1. CH$_3$CH$_2$O adsorbed on the (111) face of iridium after preadsorption of 1.9 C5H4CH3 groups per nm², 1.61 nm² cell: rev-vdW-DF2 (remark: this method missed its lab check on clean surfaces; the clean surface's cell may differ in width) change in adsorption energy relative to the clean surface (positive = weaker binding) 0.11 eV
2. tetragonal MoSi$_2$ [I4/mmm], O$_\text{i}$ defect, most stable site, O next to 2 Si and 2 Mo: r2SCAN closest O-Si contact 1.79 angstrom, closest O-Mo contact 2.05 angstrom, shortest distance from O to any Si site of the undistorted host lattice 1.66 angstrom
3. the reaction SiHCl3* → SiHCl2* + Cl* on Si-terminated TaSi2(10-12) precovered with 6.5 I per nm², 1.53 nm² cell: optB88-vdW//rev-vdW-DF2 (remark: not checked against measurements; the surface itself rearranges; an adsorbed state may be short-lived; the layer rearranges into a higher form than its reference, and a lower one may exist; the search may have missed a lower arrangement of the layer) energy of reaction with all species adsorbed separately 1.28 eV
4. short-circuited Pt(001)/PbZr$_{0.5}$Ti$_{0.5}$O$_3$(001)/Pt(001) capacitor with a tetragonal P4mm film, 16 cation planes thick, ending in (Zr,Ti)O2 below and PbO above, ordered alloy, fcc Pt strained to fit the film, abrupt single-domain model, at the bottom electrode: r2SCAN+rVV10 (remark: this method missed its lab check; includes any change in the interface's bonding) electron barrier change ΔΦ$_n$ upon polarization switching (away from the electrode minus toward it) 0.53 eV, screening length λ$_{eff}$ 0.030 angstrom
5. amorphous In-Ga oxide (In:Ga = 1:1), O atom (bonded to 1 In and 2 Ga; 2.62 Å from the defect) at interstitial H (charge +1; as a hydroxyl; nearest metals Ga at 2.4 Å, Ga at 2.5 Å, Ga at 2.5 Å, Ga at 2.6 Å and In at 3.2 Å): HSE06 on r2SCAN geometries (remark: such values missed their lab check; a learned potential made the glass) ¹⁷O C_Q 5.00 MHz
6. theta-Al$_2$O$_3$, V$_\text{O}$–V$_\text{O}$ pair, charge +1, spin 1/2, on the O site with 3 Al at a mean 1.83 Å and the O site with 3 Al at a mean 1.79 Å, about C1 symmetry, nucleus: Al with 5 O at 1.84 to 1.98 Å, 3.32 Å from the atom with the most spin: HSE06 (remark: this charge is never the stable one; the isotropic part lacks core polarization) ²⁷Al isotropic hyperfine coupling constant 76.9 MHz, axial part b of the aluminum-27 hyperfine interaction (A∥ = A$_{iso}$ + 2b) 7.58 MHz
7. α-cristobalite SiO$_2$(101) surface with 4.9 single silanol groups per nm², band of the skeletal bend at C bonded to three C and Ru (mixed with the skeletal bend at Ru bonded to five C and two O; the 4th highest in wavenumber of 4 such; one mode per cell) at the reacting site after the step O-H* + Ru(EtCp)(dmpd) → O-Ru(dmpd)* + EtCpH (dmpd = 2,4-dimethylpentadienyl), 1.6 nm² cell: rev-vdW-DF2 (remark: such values missed their lab check in r2SCAN+rVV10; the product may have lower forms) harmonic frequency 423 1/cm
8. hexagonal La2O3 [P-3m1], F on O's site next to Hf on La's site, charge +2, on the O site with 6 La at 2.73 Å, atom: O with 1 Hf at 2.20 Å, 4 La at 2.60 to 2.80 Å and 2 O at 2.72 to 2.80 Å, 2.2 Å from the defect: r2SCAN ground-state q$_{Bader}$(O) -1.41 e, Bader charge difference Δq of O (defective minus pristine crystal) 0.03 e
9. amorphous Ga-Zn-O with Ga:Zn = 5:1, Ga atom (neighbours O at 1.82, 1.86 and 1.88 Å; nearest metal Ga at 2.67 Å; 2.57 Å from the defect) with the most spin in its sphere at an O vacancy holding one H (charge 0; as H on metal; the missing O was bonded to 2 Ga and 1 Zn; nearest metals Ga at 1.8 Å, Zn at 2.0 Å, Ga at 2.2 Å, Ga at 2.6 Å and Ga at 2.8 Å): r2SCAN (remark: not checked against measurements; a learned potential made the glass; it may ionize in a larger cell; this method's Ga and In couplings were 30 to 70% too small in two measured radicals; the isotropic part lacks core polarization; this form is never the stable one in HSE06) isotropic ⁶⁹Ga hyperfine interaction A$_{iso}$ 1777 MHz, ⁶⁹Ga hyperfine tensor principal component with the smallest absolute value 1716 MHz, principal value of A(⁶⁹Ga) with the second-largest magnitude 1718 MHz, largest-magnitude ⁶⁹Ga A-tensor principal component 1896 MHz
10. cubic IrAl [Pm-3m], vacancy-mediated Co diffusion, on Ir's site, paired with a vacancy of Ir: RPBE on r2SCAN geometries (remark: not checked against measurements; an upper bound; activation energies built on it missed their lab check) barrier to long-range 3D migration 4.21 eV, E$_{saddle}$,max (solute hops) − E$_{min}$ (solute–vacancy pair) 2.95 eV
11. monoclinic HfO$_2$(001) after amination, bearing bridging NH$_2$ at 3.8 nm⁻² and bridging OH at 3.8 nm⁻², band of the bend of OH bonded to two Hf (the 2nd highest in wavenumber of 3 such; one mode per cell) at the reacting site after the step N-H* + HfCl4 → N-HfCl3* + HCl, 1.1 nm² cell: r2SCAN+rVV10 (remark: such values missed their lab check in r2SCAN+rVV10; the product may have lower forms) harmonic frequency 1227 1/cm, ν̃_harm with H replaced by ²H 886 1/cm
12. amorphous 1:4:1 indium-gallium-zinc oxide, O atom (bonded to 1 In and 2 Ga; 2.83 Å from the defect) (the higher in coupling of 2 such) at interstitial H (charge -1; as H on metal; nearest metals Ga at 1.6 Å, Zn at 2.7 Å, Ga at 3.1 Å, Ga at 3.2 Å and Zn at 3.3 Å): r2SCAN (remark: such values missed their lab check; a learned potential made the glass; usually not the lowest form at this charge) ¹⁷O C_Q 4.67 MHz, electric field gradient asymmetry parameter 0.31